Computed values

| formula | case | theory | remark | result |
|---|---|---|---|---|
| the reaction CH3CH(CH2)CH3* → CH3C(CH2)CH3* + H* on Al-terminated Al3Ta(110) precovered with 17.2 Al per nm² | 1.4 nm² cell | optB88-vdW//rev-vdW-DF2 | the same calculation in rev-vdW-DF2 missed its lab check on clean surfaces' barriers | reverse activation barrier from the separately adsorbed products 0.69 eV |
| HCOOH* → COOH* + H* on Mo(110) precovered with 5.3 I/nm² | slab area 1.12 × 10⁻¹⁴ cm² per cell | RPBE//rev-vdW-DF2 | the barrier may be too high, as the path starts above the reactants' lowest state; the layer rearranges into a higher form than its reference, and a lower one may exist | reverse activation barrier from the separately adsorbed products 0.92 eV; energy of the transition state less that on the clean surface, both relative to the gas 1.08 eV |
| the reaction Rh(CH2CHCH2)* → Rh* + CH2CHCH2* on Al/Rh-terminated RhAl(110) precovered with 3.0 Cl per nm² | 1.01 nm² cell | RPBE//rev-vdW-DF2 | DFT didn't follow the whole path | reverse activation barrier from the separately adsorbed products 0.93 eV; energy of the transition state less that on the clean surface, both relative to the gas 0.05 eV |
| SiHCl$_3$* dissociation into SiCl$_3$* and H* on Si-terminated Mo$_3$Si(110) with 11.8 preadsorbed N atoms per nm² | slab area 1.35 × 10⁻¹⁴ cm² per cell | r2SCAN+rVV10//rev-vdW-DF2 | the same calculation in rev-vdW-DF2 missed its lab check on clean surfaces' barriers; the surface itself rearranges; the layer rearranges into a lower form than its reference; the layer rearranges into a higher form than its reference, and a lower one may exist; the layer has a lower arrangement that the search missed; counts from the reactant's rearranged layer; may include a further rebuilding of the surface | reverse activation barrier from the separately adsorbed products 2.06 eV |
| the reaction dmap* → CH3N(CH3)CH2C(CH3)O* + H* on Ni-terminated δ-Ni2Si(100) (axes b < a < c) precovered with 15.3 Si per nm² | 1.05 nm² cell, dmap: 1-dimethylamino-2-propoxide | rev-vdW-DF2 | this method missed its lab check on clean surfaces' barriers; the surface itself rearranges; a structure isn't fully relaxed | reverse activation barrier from the separately adsorbed products 1.90 eV |
| dissociation of adsorbed SiH$_2$I$_2$ into adsorbed SiHI$_2$ and H on Ni/Si-terminated NiSi(111) with 7.8 preadsorbed Ni atoms per nm² | slab area 1.16 × 10⁻¹⁴ cm² per cell | RPBE//rev-vdW-DF2 | an adsorbate has partly split; an adsorbed state may be short-lived; the path may rise further; only an estimate, as no saddle converged; further bonds break past the saddle; the top lies below the separated reactants or products | reverse activation barrier from the separately adsorbed products -0.32 eV |
| reaction H2* → 2 H* on Al/Co-terminated CoAl(110) precovered with 14.3 Al per nm² | slab area 0.91 × 10⁻¹⁴ cm² per cell | r2SCAN+rVV10//rev-vdW-DF2 | the same calculation in rev-vdW-DF2 missed its lab check on clean surfaces' barriers; the slab's lower magnetic state isn't used | reverse activation barrier from the separately adsorbed products 1.55 eV; energy of the transition state relative to the gas-phase reactant 0.59 eV |
| RhF dissociation step (RhF(a) → Rh(a) + F(a)) on Rh(111) with an existing zinc adlayer of 11.9 atoms/nm² | slab area 1.01 × 10⁻¹⁴ cm² per cell | RPBE//rev-vdW-DF2 | the surface itself rearranges; the layer rearranges into a higher form than its reference, and a lower one may exist | reverse activation barrier from the separately adsorbed products 0.31 eV |
| SiH$_4$* → SiH$_3$* + H* over Si-terminated tetragonal WSi$_2$(112) in the presence of 4.8 CH$_3$ per nm² | slab area 1.24 × 10⁻¹⁴ cm² per cell | RPBE//rev-vdW-DF2 | the saddle is mainly another motion than the bond's breaking | reverse activation barrier from the separately adsorbed products 1.02 eV; energy of the transition state relative to the gas-phase reactant 1.50 eV |
| SiHCl$_3$* → SiHCl$_2$* + Cl* over RuSi(110) in the CsCl structure type, Ru/Si-terminated, carrying 3.1 PF$_3$/nm² | slab area 0.97 × 10⁻¹⁴ cm² per cell | RPBE//rev-vdW-DF2 | the path may rise further; only an estimate, as no saddle converged | reverse activation barrier from the separately adsorbed products 0.91 eV; energy of the transition state relative to the gas-phase reactant 1.54 eV |
| dissociation step O$_2$(a) → 2 O(a) over Ir(111) with a Cp ligand density of 1.9 nm⁻² | slab area 1.61 × 10⁻¹⁴ cm² per cell | RPBE//rev-vdW-DF2 | the layer has a lower arrangement that the search missed | reverse activation barrier from the separately adsorbed products 2.01 eV |
| reaction SiH3Cl* → SiH3* + Cl* on Si-terminated tetragonal MoSi2(112) precovered with 3.6 (Cp) per nm² | slab area 1.65 × 10⁻¹⁴ cm² per cell | RPBE//rev-vdW-DF2 | the layer rearranges into a higher form than its reference, and a lower one may exist; the barrier may be too high, as the path starts above the reactants' lowest state; the search may have missed a lower arrangement of the layer | reverse activation barrier from the separately adsorbed products 1.51 eV |
| the reaction SiH3Cl* → SiH3* + Cl* on Si-terminated NbSi2(10-12) precovered with 13.7 Si per nm² | 1.53 nm² cell | rev-vdW-DF2 | this method missed its lab check on clean surfaces' barriers; the surface itself rearranges; the layer has a lower arrangement that the search missed | reverse activation barrier from the separately adsorbed products 1.55 eV |
| elementary step SiH$_3$Cl* → SiH$_2$Cl* + H* on the Cl-precovered (6.3 per nm²) Si-terminated PtSi(011) surface, axes b < a < c | slab area 1.58 × 10⁻¹⁴ cm² per cell | RPBE//rev-vdW-DF2 | the surface itself rearranges | reverse activation barrier from the separately adsorbed products 0.80 eV |
| SiH$_2$Cl$_2$(ads) → SiHCl$_2$(ads) + H(ads) on iPr-dad-precovered (0.6 nm⁻²) Co/Si-terminated CoSi(100) | 1.56 nm² cell, iPr-dad: 1,4-diisopropyl-1,4-diazabutadiene | RPBE//rev-vdW-DF2 | - | reverse activation barrier from the separately adsorbed products 0.15 eV; energy of the transition state relative to the gas-phase reactant -0.47 eV |
| reaction SiH2I2* → SiH2I* + I* on Si-terminated CoSi2(111) precovered with 2.7 Me-amd per nm² | 1.49 nm² cell, Me-amd: N,N'-dimethylacetamidinate | optB88-vdW//rev-vdW-DF2 | the same calculation in rev-vdW-DF2 missed its lab check on clean surfaces' barriers; the layer rearranges into a lower form than its reference; an adsorbed state may be short-lived; the layer has a lower arrangement that the search missed; the barrier may be too low, as DFT didn't follow the whole path | reverse activation barrier from the separately adsorbed products 1.93 eV |